Computed values

triclinic lithium magnesium manganese nitride (Li22Mg5Mn4N18) (space group P1, triclinic) by r2SCANh → calculated Eg^dir 0.84 eV, crystal density 2.57 g/cm^3, signed distance to the hull of all other phases (positive above) 60 meV atom⁻¹
hexagonal barium hafnium telluride (BaHfTe2) (space group P6_3/mmc, hexagonal) by r2SCAN → total magnetic moment per atom 0.00 Bohr magnetons per atom
triclinic tin silicide (Sn5Si) (space group P-1, triclinic) by r2SCAN → total magnetic moment per atom 0.00 Bohr magnetons per atom
V2RuAu (space group I4/mmm) by r2SCAN → total magnetic moment per atom 0.00 Bohr magnetons per atom
Cs2NaInBi2 (space group Ibam) by HSE06 → calculated Eg^dir 0.79 eV, calculated SOC-corrected band gap 0.12 eV
orthorhombic MgSnSiO5 (space group Pnma, orthorhombic) by r2SCAN+rVV10 → crystal density 4.22 g/cm^3, cohesive energy 5.62 eV per atom
triclinic (C6H16O3N2)Cl2·H2O (space group P1, triclinic) by r2SCAN+rVV10 → total magnetic moment per atom 0.00 Bohr magnetons per atom
monoclinic sodium bismuth vanadium oxide (NaBi2VO6) (space group Cc, monoclinic) by r2SCAN+rVV10 → compression modulus 54 GPa
monoclinic niobium vanadium telluride (Nb3V2Te4) (space group C2/m, monoclinic), no spin by r2SCAN → crystal density 7.25 g/cm^3, cohesive energy 4.60 eV per atom, DOS(EF) 0.472 per eV per atom
monoclinic magnesium gallium nitride (Mg3GaN3) (space group P2/m, monoclinic) by r2SCAN → crystal density 3.61 g/cm^3, signed distance to the hull of all other phases (positive above) 15 meV atom⁻¹, cohesive energy 4.02 eV per atom
ScMgCBr (space group P63mc) by HSE06 → calculated energy band gap 2.93 eV
orthorhombic cobalt diselenide (space group Pnnm, orthorhombic) by r2SCAN → modulus of rigidity 52 GPa, Young modulus 133 GPa
rhombohedral intermetallic La3Ru7 (space group R-3m, rhombohedral) by r2SCAN → total magnetic moment per atom 0.00 Bohr magnetons per atom
monoclinic Co2MnO5(OH) (space group Cm, monoclinic) by HSE06 → calculated energy band gap 0.94 eV
orthorhombic Lu2Fe4SnGeSi2 (space group Amm2, orthorhombic) by r2SCAN → average volume per atom 16.6 Å³ per atom
orthorhombic lanthanum manganese rhodium boride (La2MnRh4B4) (space group Fmmm, orthorhombic) by r2SCAN → formation energy from the elements -0.64 eV per atom
RuVO5 (space group P4/nmm) by r2SCAN+rVV10 → crystal density 4.37 g/cm^3, signed distance to the hull of all other phases (positive above) 265 meV atom⁻¹, cohesive energy 5.22 eV per atom, DOS(EF) 0.40 per eV per atom
orthorhombic cyanogen chloride (space group Pmmn, orthorhombic), (110) surface, another cut by r2SCAN → surface energy 0.06 J/m^2
ZnHfRuO6 (space group P2/c) by r2SCAN → calculated energy band gap 0.00 eV
monoclinic magnesium tin boride (Mg4SnB2) (space group Cm, monoclinic) by r2SCAN → formation energy from the elements -0.14 eV per atom
triclinic gallium telluride (Ga2Te) (space group P-1, triclinic) by r2SCAN+rVV10 → formation energy from the elements -0.23 eV per atom
monoclinic intermetallic V5Ru2Pt3 (space group C2/m, monoclinic) by r2SCAN → formation energy from the elements -0.49 eV per atom
BaZnPtTe3 (space group Cmc21) by r2SCAN → calculated Eg^dir 1.47 eV
cubic tungsten cobalt germanide (WCo6Ge) (space group Fm-3m, cubic), u: 7.9, j: 0.93, double counting: fixed, bands: r2scan, kelvin: 600 by r2SCAN+DMFT at 600 K with U = 7.9 eV, J = 0.93 eV and a fixed double counting, paramagnetic → DMFT spectral gap in the paramagnetic state 0.0 eV, maximum persistent local magnetic moment along one axis in the paramagnetic state (DMFT) 0.23 μB, max. local √⟨m_z²⟩ (DMFT) 1.44 μB
tetragonal intermetallic Mn5Ga2 (space group I4/mmm, tetragonal) by PBEsol → modulus of rigidity 71 GPa, Young modulus 188 GPa
tetragonal intermetallic Ti3Mn4Al (space group P4/mmm, tetragonal), (112) surface by r2SCAN → WF 4.35 eV
tetragonal strontium titanium vanadium nitride (Sr4Ti3VN8) (space group P4mm, tetragonal) by revTPSS → maximum magnetic moment on an individual atom 0.48 μB, magnetisation μ0M 0.00 T, magnitude of the spin polarization at the Fermi level 0.00 %, min(E_non-FM) − EFM -53 meV per magnetic atom
tetragonal intermetallic Pd8Pb (space group I4/mmm, tetragonal) by r2SCAN → formation energy from the elements -0.14 eV per atom
Zn3Fe2GeS8 (space group Pc) by HSE06 → total magnetic moment per atom 0.00 Bohr magnetons per atom
cubic titanium cobalt nitride (Ti3CoN) (space group Pm-3m, cubic) by r2SCAN → compression modulus 183 GPa
CaFe2ScN3 (space group P2/m) by r2SCAN → maximum magnetic moment on an individual atom 3.03 μB, magnetisation μ0M 0.00 T, magnitude of the spin polarization at the Fermi level 0.00 %, min(E_non-FM) − EFM -343 meV per magnetic atom
monoclinic lanthanum tin tantalum oxide (LaSnTaO6) (space group P2_1/c, monoclinic) by r2SCAN+rVV10 → calculated energy band gap 3.52 eV